Simulation summary

Compound & Symmetry & Case & Method & Remark & Result \\
\hline
amorphous oxide with a metal composition of In:Ga:Zn = 4:1:1 & - & O atom (neighbours In at 2.05 Å (which has 6 O), In at 2.11 Å (6 O), In at 2.15 Å (6 O)), quenched structure 4, no defects, broadening of 1 eV, energy axis shifted so the ZnO peak matches experiment & r2SCAN with half a core hole & such values missed their lab check; a learned potential made the glass & E$_{onset}$ (O K-edge, σ = 0.25 Mb) 530.83 eV; E$_{centroid}$ (O K-edge XAS, 528–548 eV) 538.40 eV; energy position of peak 1 of 4 in the O K-edge X-ray absorption near-edge structure 533.6 eV; O K-edge absorption peak energy (2nd of 4 peaks) 537.4 eV; O K-edge XANES peak position (peak 3 of 4) 539.6 eV; position of the 4th of 4 absorption peaks at the O K edge 542.4 eV \\
uncovered (100) face of Si$_{0.5}$Ge$_{0.5}$, reconstructed into asymmetric dimers with primitive (2×2) periodicity & - & C atom (bonded to 3 H and C) of intact adsorbed acetic acid, coverage = 0.82/nm2 & PBEsol ΔSCF on r2SCAN+rVV10 geometries & not checked against measurements; one random arrangement of the alloy; less sure, as electrons probably drifted into a level that the hole pulls down & C 1s CLS vs. the C site with 3 H and one C as bonded neighbors in gas-phase AcOH -0.35 eV \\
clean Mo(110) & - & reaction [C5HF6O2]* + MoO2Cl2 → Cl* + [C5HF6O2]MoO2Cl* at a full inhibitor layer of hexafluoroacetylacetone (enol) (bound by Hhfac → C5HO2F6* + ½ H2; 2.6 per nm²), 1.54 nm² supercell, gas pressure 10 Pa & transition-state theory on r2SCAN+rVV10 & not checked against measurements; no saddle was found; the product can fall back, so it assumes a further step that takes 1 s; the products lie above the transition state; with estimated vibrations & log10 of net reaction events per site per second at 250 °C, disregarding competing reactions -18.9; log10 of net reaction events per site per second at 400 °C, disregarding competing reactions -17.9; log10 of net reaction events per site per second at 550 °C, disregarding competing reactions -17.2 \\
gaseous ZrMeF⁺ & - & cation of: fluoro(methyl)zirconium & ωB97M-V//ωB97X-D3(BJ) & - & ground-state 2S + 1 value 2 \\
OH-terminated α-cristobalite SiO$_2$(101) with 4.9 OH nm⁻² as single silanols & - & reaction O-H* + Si2H6 → O-SiH2(SiH3)* + H2 (first ligand exchange), in-plane supercell area of 1.63 nm² & HSE06-D3(BJ)//r2SCAN+rVV10 & - & slab ε$_{LUMO}$ referenced to the vacuum level (after the step, any evolved gas removed) -1.32 eV \\
amorphous Ga$_2$O$_3$ & - & Ga atom (neighbours O at 1.85, 1.86, 1.89, 1.95 and 2.31 Å; nearest metal Ga at 2.96 Å; 2.68 Å from the defect) at interstitial H (charge 0; as unbonded H; nearest metals Ga at 2.4 Å, Ga at 2.4 Å, Ga at 2.5 Å, Ga at 2.7 Å and Ga at 3.0 Å) & HSE06 on r2SCAN geometries & a learned potential made the glass; this form is never the stable one in HSE06 & s-orbital spin population in the atom's PAW sphere -0.001 electrons; l = 1 projected spin population in the atom's PAW augmentation sphere -0.002 electrons; local d spin magnetization in the PAW sphere 0.000 electrons \\
amorphous InGaZnO$_4$ & - & O atom (bonded to 1 In, 1 Ga and 2 Zn; 2.97 Å from the defect) at interstitial H (charge -1; as H on metal; nearest metals Ga at 1.7 Å, Zn at 1.7 Å, Ga at 3.0 Å, In at 3.3 Å and Ga at 3.4 Å) & HSE06 on r2SCAN geometries & such values missed their lab check; a learned potential made the glass; the structure isn't a minimum in HSE06; usually not the lowest form at this charge & C_Q (e²qQ/h) of ¹⁷O -2.89 MHz \\
Ga-terminated GaAs(001)/HfO$_2$ heterostructure & - & O atom (bonded to 1 Ga at 1.77 Å and 1 Hf at 1.93 Å with an angle of 137°; 1.0 Å into the amorphous HfO2 from the interface) in a stack & HSE06 ΔSCF & atoms' shifts narrowly missed their lab check; one small model of the interface & O 1s binding energy shift relative to the average inside the amorphous HfO$_2$ -0.82 eV \\
clean Rh(111) & - & N atom (bonded to 2 C and Sn; one of 2 alike) of intact adsorbed Sn(NMe2)4, coverage = 1.01/nm2 & PBEsol ΔSCF on r2SCAN+rVV10 geometries & not checked against measurements; partly dissociated, with a bond stretched by over 18%; at best metastable, as a reacted form is lower & work-function-corrected N 1s binding energy shift (adsorbate-free surface Φ added) from N bonded to 2 C and Sn in tetrakis(dimethylamido)tin(IV) vapour -0.93 eV \\
an isolated pair of neutral F and Ca atoms & - & lowest electronic state found, relative to the separate atoms & scalar-relativistic Hartree-Fock & not checked against measurements & interatomic potential at 0.4 Å 847.5 eV; interatomic potential at 0.45 Å 636.9 eV; interatomic potential at 0.5 Å 475.6 eV; interatomic potential at 0.6 Å 261.1 eV; interatomic potential at 0.7 Å 146.6 eV; interatomic potential at 0.8 Å 85.75 eV \\
clean TiN(100) surface after uptake of 5.6 Cl atoms/nm² & - & reaction 1/2 Cl2(g) → Cl(surface), surface area of 0.71 nm² per cell & rev-vdW-DF2//r2SCAN+rVV10 & not checked against measurements & mean differential reaction energy over the range from zero to this coverage -2.30 eV; mean ΔE$_{rxn}$ from 2.8 nm⁻² up to this coverage -2.19 eV \\
zircon-type hafnium silicate & - & Hf monovacancy, charge +1, spin 1/2, about C1 symmetry, nucleus: Hf with 8 O at 2.05 to 2.38 Å, 2.34 Å from the atom with the most spin & DD-PBE0 on HSE06 geometries & the state is in doubt & atomic spin population (Voronoi partitioning) -0.010 electrons \\
the gas-phase ligand exchange ZrF4 + Zn(C2H5)2 → Zr(C2H5)F3 + Zn(C2H5)F & - & - & PBE0-D3(BJ)//ωB97X-D3(BJ) & not checked against measurements & H(products) − H(reactants) at 298 K 99.7 kJ/mol \\
Pbcn-phase HfO$_2$ with Lu and Ta substituting 12.5% and 12.5% of the cations, respectively & - & fully relaxed, single Hf$_{24}$Lu$_4$Ta$_4$O$_{64}$ SQS & r2SCAN+rVV10 & not checked against measurements & min(a$_{pc}$, b$_{pc}$, c$_{pc}$) 4.907 Å; intermediate-length cell edge in the pseudocubic setting 5.212 Å; longest pseudocubic axis 5.720 Å \\
cubic scandium trialuminide & Pm$\bar{3}$m, No. 221 & site-exchange disorder, LRO parameter 0.00, ordered = 1, random = 0 & DFT-PBEsol & the lattice partly rebuilt itself on relaxing; a cell changed shape, which a film might not allow & root mean square deviation (RMSD) of atomic positions from the lattice sites 0.52 Å; largest principal strain against the perfect crystal at equal volume (in any cell, uncertain by up to 2 points) 20.3 % \\
+2 charged peroxide defect (self-trapped holes) in amorphous indium gallium zinc oxide (In:Ga:Zn = 2:3:1) & - & on atoms at most a few Å from an O site at the VB maximum, starting bond distances to Ga/Zn/In = 1.86/1.88/2.06 Å & DFT-r2SCAN & a learned potential made the glass; not checked against measurements, and a related check on crystals missed; one site in one model; includes a lasting rearrangement of the glass; the holes would rather be in the valence band & charge-state transition level (2+/0) under the CBM 1.75 eV; charge-state transition level (2+/0) referenced to the VBM -0.21 eV \\
Ru in place of one Ni atom in the top plane of the ferromagnetic Ni(100) surface & - & - & BEEF-vdW on rescaled rev-vdW-DF2 geometries & the same calculation in rev-vdW-DF2 missed its lab check on pure metals & Ru_Ni defect formation energy (μ_Ru from solid Ru, μ_Ni from ferromagnetic bulk Ni) 0.64 eV; segregation energy E$_{seg}$ with respect to the same type of site at a depth of 5.2 Å (negative if this site is favoured) 0.20 eV \\
the gas-phase dissociative electron attachment e⁻ + CFBr3 → CBr3 + F⁻ & - & - & ωB97M-V//ωB97X-D3(BJ) & not checked against measurements & thermodynamic energy threshold E$_{thr}$ at 0 K 1.15 eV \\
HN(CH$_3$)$_2$ on Ni-terminated δ-Ni$_2$Si(100), indexed with b < a < c & - & - & rev-vdW-DF2 & this method missed its lab check & adsorption energy E$_{ads}$ (negative = bound) -1.52 eV; formation energy relative to CH$_4$(g), NH$_3$(g) and H$_2$(g) 0.37 eV \\
clean Ir(111) & - & ordered monolayer of the thiol C18H38S (R-SH → RS* + ½ H2, R = octadecyl), 1-molecule cell, 5.24 molecules/nm² & rev-vdW-DF2 & not checked against measurements & substrate work function before coating 5.79 eV \\
bare AlN(10-10) & - & band of the rock of CH3 bonded to N (the 4th highest in wavenumber of 4 such; one mode per cell) at the reacting site after the step SiMe3(NMe2) → SiMe3* + NMe2*, in-plane cell area of 0.9 nm² & rev-vdW-DF2 & the product may have lower forms & harmonic normal-mode frequency 1031 cm⁻¹ \\
elementary step TaHCl$_4$* + * → TaCl$_4$* + H* on Al$_3$Ta(110) with Al termination & - & - & optB88-vdW//rev-vdW-DF2 & the same calculation in rev-vdW-DF2 missed its lab check & transition-state energy relative to the adsorbed reactant 0.34 eV \\
amorphous oxide with a metal composition of In:Ga:Zn = 5:1:6 & - & Zn atom (with a share of the trapped electrons; neighbours O at 1.98, 1.98 and 1.99 Å; nearest metal In at 2.61 Å; 4.49 Å from the defect) at an O vacancy holding one H (charge -1; as H on metal; the missing O was bonded to 1 In, 1 Ga and 1 Zn; nearest metals Ga at 1.6 Å, In at 2.2 Å, Zn at 2.9 Å, In at 3.3 Å and In at 3.5 Å) & HSE06 on r2SCAN geometries & such values missed their lab check; a learned potential made the glass; it may ionize in a larger cell; metals trap two of the electrons, and in HSE06 such forms are almost never as stable as charge +1; the sign means little, as η is near 1 & ⁶⁷Zn quadrupole coupling C_Q (eQV_zz/h) -7.8 MHz; electric field gradient asymmetry parameter 0.94 \\
SiMe3Cl adsorbed on bare bixbyite In2O3(111) & - & undissociated, 0.56 molecules/nm² & r2SCAN+rVV10 & not checked against measurements; at best metastable, as a reacted form is lower in r2SCAN+rVV10 & adsorption energy (negative if bound) -1.00 eV \\